Within vdW-DF-cx, Zr2Ti5NiSi8 [Pm] is found to have a density of states within about 0.4 eV of the Fermi level of 0.549 states/eV per atom.